Relaxed structures from a DFT study of interstitial O at the As core of the perfect 60° dislocation in GaAs (F-43m)

They can include metastable forms and reference structures, such as a clean host or a free molecule. Learned potentials proposed many of the starting structures, and made any amorphous part.

The defect in the dipole's cell (As288Ga288O), relaxed in r2SCAN:
577
Lattice="18.9511 -19.7375 -0.8986 22.6495 19.7375 0.508 0 0 16.0337" pbc="T T T"
As 24.836 -0.434 -0.22
As 23.028 -3.711 0.024
Ga 18.351 -2.88 0.014
Ga 25.332 -2.872 0.023
Ga 23.191 -6.175 0.149
As 16.115 -3.758 0.096
As 20.646 -16.863 0.207
Ga 23.026 -16.028 0.208
As 23.195 -13.562 0.238
As 25.615 -10.284 0.236
Ga 20.937 -9.456 0.225
As 20.884 -6.995 0.169
As 27.965 -6.926 0.214
Ga 16.279 -6.197 0.222
As 30.344 -3.438 0.192
Ga 16.127 -16.038 0.261
As 16.283 -13.584 0.319
Ga 25.563 -12.779 0.255
Ga 18.587 -12.743 0.262
As 18.632 -10.288 0.265
Ga 27.96 -9.447 0.278
Ga 30.306 -5.996 0.276
Ga 14.078 -9.481 0.375
As 14.022 -7.06 0.378
Ga 11.685 -3.076 0.407
As 11.79 -10.279 0.497
Ga 32.881 -2.74 0.491
Ga 9.447 -6.242 0.564
As 9.42 -3.816 0.63
As 7.166 -7.022 0.701
As 11.391 -0.711 0.672
As 40.43 -0.438 0.657
As 33.507 -0.318 0.732
Ga 35.917 0.446 0.686
Ga 5.206 -2.846 0.844
As 36.465 2.869 0.829
As 5.823 -0.441 1.036
Ga 1.201 0.439 1.043
Ga 32.143 3.974 1.001
Ga 34.448 7.051 0.95
As 29.907 3.114 1.139
As 32.137 6.363 1.05
Ga 29.825 10.302 1.148
Ga 8.26 0.431 1.167
As 8.833 2.863 1.239
Ga 27.571 7.086 1.232
As 27.533 9.509 1.245
Ga 11.367 3.483 1.305
As 11.33 6.023 1.269
As 25.323 6.193 1.349
Ga 13.663 6.93 1.34
As 13.667 9.449 1.283
Ga 22.981 10.285 1.343
Ga 25.344 13.595 1.323
Ga 25.454 3.747 1.411
As 18.415 6.156 1.414
Ga 20.72 6.986 1.404
As 20.677 9.447 1.373
Ga 16.009 10.273 1.351
As 23.038 12.742 1.369
As 16.07 12.761 1.354
Ga 18.429 13.557 1.392
As 25.53 16.048 1.398
As 16.273 2.831 1.484
As 23.221 2.862 1.509
Ga 18.568 3.692 1.503
As 18.625 16.021 1.452
Ga 20.999 16.863 1.457
As 14.581 -0.538 1.649
Ga 16.779 0.397 1.74
Ga 23.635 0.422 1.742
As 21.382 -0.441 1.769
As 28.282 -0.358 1.776
As 19.535 -3.719 2.037
Ga 21.81 -2.882 2
As 26.615 -3.658 2.072
Ga 14.968 -2.938 2.096
Ga 28.958 -2.771 2.125
Ga 30.275 0.908 2.062
Ga 19.539 -16.023 2.217
Ga 22.047 -12.735 2.243
As 22.101 -10.27 2.232
Ga 24.432 -9.457 2.231
As 17.432 -7.016 2.227
As 24.398 -6.98 2.169
Ga 19.71 -6.174 2.165
Ga 26.725 -6.14 2.194
As 17.203 -16.885 2.252
As 19.716 -13.565 2.259
Ga 15.189 -12.73 2.336
As 29.127 -10.311 2.307
Ga 17.493 -9.461 2.273
As 31.483 -6.886 2.313
As 15.209 -10.297 2.364
Ga 12.889 -6.28 2.409
As 12.781 -3.876 2.4
Ga 10.632 -9.473 2.501
As 10.598 -7.06 2.534
Ga 33.86 -6.122 2.453
As 34.019 -3.636 2.502
Ga 36.455 -2.862 2.562
Ga 6.083 -6.192 2.737
As 36.973 -0.431 2.679
Ga 39.355 0.42 2.668
As 6.179 -3.76 2.834
Ga 8.474 -3.034 2.767
Ga 32.576 0.733 2.778
Ga 35.467 3.793 2.852
As 35.545 6.216 2.93
As 2.31 -0.414 3.022
Ga 4.71 0.434 3.031
As 33.177 3.089 2.973
As 5.219 2.873 3.106
Ga 31.003 7.126 3.076
As 30.97 9.529 3.129
As 9.105 -0.696 3.17
Ga 7.648 3.692 3.205
Ga 28.767 3.911 3.16
As 7.759 6.162 3.198
As 28.725 6.319 3.218
As 12.681 2.705 3.331
Ga 10.15 6.901 3.253
As 24.121 9.461 3.34
Ga 12.496 10.321 3.267
Ga 26.402 10.314 3.267
As 26.435 12.75 3.313
As 26.606 2.916 3.421
Ga 15.002 3.631 3.443
As 14.888 6.12 3.366
As 21.892 6.164 3.413
Ga 17.213 6.966 3.405
Ga 24.169 7.012 3.357
As 17.186 9.444 3.364
Ga 19.515 10.265 3.378
As 19.579 12.731 3.392
Ga 21.909 13.566 3.383
As 22.112 16.024 3.445
Ga 24.451 16.894 3.417
Ga 13.169 0.231 3.459
As 19.781 2.858 3.533
Ga 22.051 3.708 3.498
Ga 20.206 0.415 3.749
Ga 27.054 0.5 3.728
As 17.96 -0.447 3.781
As 24.836 -0.433 3.791
As 23.03 -3.712 4.033
Ga 18.361 -2.887 4.026
Ga 25.334 -2.871 4.033
As 16.125 -3.763 4.114
As 20.649 -16.861 4.211
Ga 23.028 -16.027 4.21
As 23.195 -13.557 4.248
Ga 20.937 -9.454 4.234
As 20.885 -6.994 4.178
As 27.966 -6.919 4.225
Ga 16.283 -6.201 4.235
Ga 23.192 -6.176 4.16
As 30.343 -3.435 4.201
Ga 16.125 -16.035 4.267
As 16.282 -13.582 4.326
Ga 18.586 -12.741 4.27
Ga 25.55 -12.738 4.289
As 18.632 -10.286 4.273
As 25.61 -10.257 4.258
Ga 27.961 -9.438 4.293
Ga 30.307 -5.993 4.286
Ga 14.08 -9.49 4.385
As 14.028 -7.073 4.393
Ga 11.673 -3.028 4.42
As 11.783 -10.267 4.481
Ga 32.879 -2.738 4.499
As 11.191 -0.65 4.482
Ga 9.483 -6.363 4.598
As 7.171 -7.044 4.713
As 9.487 -3.981 4.705
As 40.44 -0.438 4.656
As 33.504 -0.316 4.739
Ga 35.912 0.448 4.691
As 36.463 2.87 4.836
Ga 5.178 -2.85 4.864
Ga 34.445 7.06 4.946
Ga 1.218 0.439 5.03
Ga 32.144 3.974 5.008
As 5.719 -0.434 5.068
Ga 8.135 0.353 5.111
As 29.909 3.113 5.145
As 32.136 6.363 5.056
As 8.825 2.761 5.182
Ga 27.568 7.079 5.241
Ga 29.82 10.286 5.158
Ga 11.371 3.448 5.298
As 11.323 6.001 5.276
Ga 13.659 6.92 5.346
As 13.664 9.443 5.291
As 27.529 9.499 5.254
Ga 25.337 13.591 5.334
Ga 25.453 3.745 5.42
As 18.413 6.15 5.422
As 25.321 6.19 5.357
Ga 20.717 6.982 5.412
As 20.675 9.444 5.382
Ga 16.007 10.27 5.359
Ga 22.979 10.282 5.352
As 23.033 12.739 5.378
As 16.069 12.759 5.361
Ga 18.429 13.557 5.399
As 25.511 16.043 5.41
As 16.265 2.829 5.492
As 23.22 2.86 5.518
Ga 18.566 3.684 5.511
As 18.628 16.022 5.457
Ga 21.004 16.864 5.458
As 14.472 -0.55 5.599
Ga 16.697 0.383 5.716
As 21.393 -0.443 5.79
As 28.283 -0.358 5.786
Ga 23.643 0.422 5.759
Ga 21.814 -2.886 6.011
As 19.54 -3.722 6.051
As 26.615 -3.659 6.082
Ga 14.956 -2.934 6.098
Ga 28.959 -2.772 6.136
Ga 30.276 0.907 6.072
Ga 19.535 -16.023 6.22
As 22.099 -10.269 6.243
As 17.433 -7.019 6.24
As 24.397 -6.976 6.185
Ga 19.712 -6.176 6.177
Ga 26.725 -6.139 6.206
As 17.2 -16.885 6.256
As 19.713 -13.565 6.267
Ga 15.188 -12.734 6.346
Ga 22.043 -12.735 6.251
As 29.124 -10.323 6.314
Ga 17.493 -9.464 6.283
Ga 24.428 -9.451 6.253
As 31.481 -6.891 6.321
As 15.209 -10.302 6.375
Ga 12.886 -6.28 6.411
As 12.775 -3.87 6.397
Ga 10.648 -9.528 6.522
Ga 33.857 -6.124 6.461
As 34.017 -3.638 6.508
As 10.626 -7.133 6.569
Ga 36.452 -2.862 6.565
Ga 6.081 -6.207 6.741
As 36.97 -0.431 6.681
Ga 39.351 0.421 6.663
As 6.17 -3.775 6.838
Ga 8.474 -3.093 6.753
Ga 32.578 0.733 6.789
Ga 35.466 3.797 6.857
As 35.541 6.221 6.931
As 2.268 -0.416 7.039
As 33.177 3.089 6.981
As 9.071 -0.732 7.106
Ga 4.643 0.442 7.062
As 5.204 2.867 7.114
Ga 31.001 7.116 7.085
As 30.971 9.516 7.137
Ga 7.653 3.629 7.173
Ga 28.767 3.905 7.168
As 7.762 6.117 7.188
As 28.723 6.312 7.227
As 12.675 2.695 7.342
Ga 10.145 6.884 7.259
As 24.117 9.456 7.348
Ga 12.492 10.314 7.275
Ga 26.398 10.306 7.275
As 26.431 12.742 7.32
As 26.605 2.913 7.43
As 14.883 6.116 7.375
As 21.888 6.158 7.422
Ga 17.21 6.961 7.413
Ga 24.166 7.006 7.365
As 17.183 9.44 7.372
Ga 19.511 10.261 7.386
As 19.573 12.727 7.4
Ga 21.902 13.562 7.391
Ga 24.432 16.889 7.428
Ga 13.168 0.225 7.478
As 19.774 2.855 7.542
Ga 14.995 3.629 7.451
Ga 22.047 3.702 7.506
As 22.098 16.02 7.454
Ga 20.172 0.409 7.745
Ga 27.057 0.498 7.74
As 17.913 -0.45 7.765
As 24.84 -0.435 7.804
As 23.03 -3.711 8.046
Ga 18.353 -2.884 8.032
Ga 25.335 -2.873 8.044
As 16.119 -3.76 8.117
As 20.636 -16.862 8.216
Ga 23.015 -16.024 8.216
Ga 20.934 -9.457 8.245
As 20.884 -6.996 8.189
As 27.965 -6.93 8.234
Ga 16.28 -6.2 8.243
Ga 23.19 -6.173 8.172
As 30.344 -3.44 8.21
Ga 16.126 -16.039 8.277
As 16.28 -13.586 8.337
As 23.191 -13.561 8.255
Ga 25.561 -12.785 8.295
Ga 18.584 -12.745 8.28
As 18.63 -10.289 8.284
As 25.613 -10.288 8.264
Ga 27.959 -9.452 8.302
Ga 30.306 -5.999 8.296
Ga 14.079 -9.489 8.394
As 14.025 -7.069 8.399
Ga 11.664 -3.037 8.415
As 11.153 -0.665 8.424
As 11.793 -10.292 8.507
Ga 32.882 -2.74 8.508
Ga 9.484 -6.399 8.6
As 7.166 -7.059 8.718
As 9.491 -4.022 8.691
As 40.408 -0.44 8.662
As 33.509 -0.317 8.748
Ga 35.919 0.448 8.7
As 36.462 2.874 8.844
Ga 5.168 -2.864 8.864
Ga 1.168 0.444 9.034
Ga 32.143 3.97 9.017
Ga 34.451 7.041 8.964
As 5.697 -0.446 9.065
Ga 8.117 0.337 9.053
As 32.137 6.359 9.066
As 8.813 2.739 9.179
As 29.909 3.109 9.155
Ga 27.566 7.072 9.249
Ga 29.818 10.273 9.164
Ga 11.357 3.434 9.304
As 11.316 5.988 9.284
As 13.659 9.435 9.3
As 27.526 9.491 9.262
Ga 25.331 13.584 9.34
Ga 25.451 3.741 9.428
As 18.407 6.146 9.431
As 25.318 6.185 9.365
Ga 13.652 6.911 9.356
Ga 20.713 6.978 9.421
As 20.67 9.44 9.39
Ga 16.002 10.264 9.368
Ga 22.975 10.277 9.36
As 23.027 12.734 9.385
As 16.063 12.754 9.369
Ga 18.422 13.553 9.406
As 25.501 16.035 9.415
As 16.255 2.827 9.501
As 23.217 2.857 9.526
Ga 18.558 3.68 9.521
As 18.615 16.018 9.464
Ga 20.985 16.86 9.463
As 14.447 -0.549 9.617
Ga 16.68 0.38 9.719
As 21.377 -0.444 9.787
As 28.286 -0.36 9.795
Ga 23.631 0.419 9.761
Ga 21.807 -2.884 10.019
As 19.533 -3.721 10.057
As 26.616 -3.662 10.09
Ga 14.949 -2.935 10.1
Ga 28.959 -2.774 10.144
Ga 30.278 0.905 10.081
Ga 19.537 -16.027 10.233
As 17.43 -7.017 10.248
As 24.398 -6.984 10.19
Ga 19.708 -6.175 10.184
Ga 26.725 -6.143 10.213
As 17.201 -16.887 10.269
As 19.713 -13.569 10.277
Ga 22.044 -12.74 10.262
As 22.1 -10.274 10.251
As 29.12 -10.341 10.324
Ga 17.491 -9.463 10.293
Ga 24.431 -9.461 10.254
As 31.479 -6.898 10.33
Ga 15.187 -12.733 10.356
As 15.206 -10.3 10.386
Ga 12.882 -6.279 10.417
As 12.769 -3.868 10.397
Ga 10.648 -9.533 10.536
Ga 33.855 -6.128 10.471
As 34.017 -3.641 10.519
As 10.624 -7.137 10.583
Ga 36.452 -2.864 10.579
Ga 6.075 -6.216 10.743
Ga 8.477 -3.138 10.717
As 36.971 -0.432 10.696
Ga 39.354 0.418 10.686
As 6.162 -3.787 10.837
Ga 32.58 0.732 10.797
Ga 35.468 3.793 10.872
As 9.075 -0.783 11.013
As 2.221 -0.419 11.03
Ga 4.573 0.445 11.024
As 33.178 3.088 10.991
As 35.543 6.216 10.952
As 5.181 2.851 11.114
Ga 31.001 7.113 11.094
As 30.97 9.514 11.147
Ga 7.645 3.555 11.211
Ga 28.766 3.903 11.177
As 7.762 6.066 11.203
As 28.723 6.31 11.235
Ga 10.137 6.859 11.274
Ga 12.488 10.303 11.285
Ga 26.396 10.301 11.281
As 26.426 12.735 11.326
As 12.662 2.69 11.355
As 26.604 2.911 11.438
As 14.877 6.109 11.385
As 21.886 6.156 11.43
Ga 17.205 6.957 11.422
Ga 24.164 7.003 11.373
As 17.178 9.435 11.381
As 24.114 9.452 11.356
Ga 19.507 10.257 11.394
As 19.567 12.723 11.408
Ga 21.895 13.558 11.397
Ga 24.409 16.882 11.423
Ga 13.137 0.229 11.499
Ga 14.988 3.623 11.464
Ga 22.045 3.7 11.514
As 22.08 16.016 11.457
As 19.771 2.854 11.55
Ga 20.17 0.408 11.748
Ga 27.054 0.496 11.745
As 17.912 -0.45 11.765
As 24.836 -0.436 11.806
Ga 18.348 -2.884 12.038
Ga 25.333 -2.873 12.05
As 16.111 -3.756 12.124
As 23.028 -3.713 12.051
As 20.642 -16.864 12.231
Ga 23.021 -16.036 12.23
As 20.884 -6.996 12.196
As 27.965 -6.929 12.24
Ga 23.191 -6.176 12.176
As 30.344 -3.441 12.218
Ga 16.127 -16.039 12.287
As 16.281 -13.585 12.346
As 23.194 -13.568 12.264
Ga 25.563 -12.783 12.289
Ga 18.585 -12.745 12.288
As 18.631 -10.289 12.291
As 25.614 -10.288 12.266
Ga 20.935 -9.457 12.252
Ga 27.959 -9.451 12.306
Ga 16.277 -6.196 12.252
Ga 30.305 -5.999 12.303
Ga 14.076 -9.485 12.404
As 14.021 -7.064 12.408
Ga 11.662 -3.029 12.41
As 11.11 -0.671 12.422
As 11.787 -10.28 12.529
Ga 32.881 -2.741 12.517
Ga 9.481 -6.401 12.613
As 7.163 -7.056 12.725
As 9.496 -4.021 12.675
As 40.429 -0.441 12.682
Ga 35.917 0.446 12.712
As 33.507 -0.318 12.758
Ga 5.103 -2.91 12.852
Ga 7.902 0.033 12.934
As 36.464 2.869 12.856
As 5.524 -0.489 13.039
Ga 32.144 3.972 13.027
Ga 34.448 7.05 12.979
Ga 1.2 0.439 13.068
As 32.136 6.361 13.077
As 8.752 2.528 13.2
As 29.908 3.112 13.165
Ga 29.816 10.275 13.172
Ga 11.313 3.358 13.328
As 11.301 5.945 13.295
Ga 27.566 7.074 13.257
As 13.654 9.421 13.309
As 27.525 9.493 13.27
Ga 25.316 13.568 13.344
Ga 25.452 3.742 13.436
As 18.408 6.146 13.44
As 25.319 6.186 13.374
Ga 13.639 6.889 13.367
Ga 20.713 6.976 13.429
As 20.668 9.437 13.398
Ga 15.998 10.258 13.377
Ga 22.971 10.272 13.368
As 23.016 12.726 13.392
As 16.063 12.75 13.379
Ga 18.423 13.551 13.417
As 25.454 16.015 13.415
As 16.257 2.827 13.51
As 23.218 2.858 13.533
Ga 18.559 3.681 13.53
As 18.621 16.017 13.476
Ga 20.996 16.86 13.481
As 14.451 -0.539 13.628
Ga 16.685 0.38 13.72
As 21.38 -0.444 13.79
As 28.283 -0.359 13.802
Ga 23.633 0.42 13.766
Ga 21.807 -2.885 14.024
As 19.532 -3.719 14.064
As 26.615 -3.661 14.097
Ga 14.951 -2.924 14.112
Ga 30.276 0.906 14.089
Ga 19.539 -16.026 14.245
As 24.398 -6.982 14.195
Ga 19.709 -6.174 14.191
Ga 26.724 -6.142 14.219
Ga 28.958 -2.773 14.151
As 17.203 -16.886 14.278
As 19.715 -13.568 14.285
Ga 22.046 -12.74 14.267
As 22.101 -10.274 14.257
As 29.122 -10.331 14.328
Ga 17.492 -9.463 14.299
Ga 24.432 -9.46 14.257
As 17.431 -7.017 14.254
As 31.481 -6.894 14.337
Ga 15.188 -12.732 14.364
As 15.208 -10.298 14.392
Ga 12.876 -6.27 14.425
As 12.765 -3.858 14.398
O 8.595 -1.124 14.351
Ga 33.857 -6.126 14.478
As 34.018 -3.64 14.527
Ga 10.639 -9.505 14.557
As 10.61 -7.101 14.611
Ga 8.436 -3.016 14.612
Ga 36.454 -2.864 14.588
Ga 6.077 -6.201 14.748
As 36.973 -0.433 14.704
Ga 39.355 0.418 14.695
As 6.154 -3.766 14.824
Ga 32.578 0.732 14.806
Ga 35.467 3.793 14.88
As 33.177 3.088 15
As 35.544 6.216 14.96
As 2.277 -0.418 15.069
Ga 4.659 0.438 15.119
As 5.202 2.858 15.135
Ga 31.001 7.121 15.104
Ga 7.667 3.572 15.182
Ga 28.766 3.908 15.186
As 7.768 6.078 15.191
As 28.724 6.316 15.245
As 30.969 9.523 15.157
As 9.677 0.125 15.286
Ga 10.142 6.873 15.268
Ga 12.491 10.309 15.29
Ga 26.399 10.309 15.29
As 26.429 12.746 15.331
As 12.662 2.669 15.382
As 26.605 2.915 15.446
As 14.881 6.11 15.395
As 21.89 6.16 15.438
Ga 17.208 6.96 15.429
Ga 24.168 7.008 15.382
As 17.182 9.439 15.389
As 24.119 9.457 15.364
Ga 19.51 10.26 15.403
As 19.573 12.727 15.418
Ga 21.902 13.561 15.411
Ga 14.982 3.62 15.47
Ga 22.048 3.704 15.522
As 22.098 16.02 15.476
Ga 24.433 16.887 15.454
Ga 13.277 0.215 15.606
As 19.777 2.856 15.558
As 17.924 -0.445 15.773
Ga 20.18 0.409 15.753
Ga 27.053 0.499 15.753
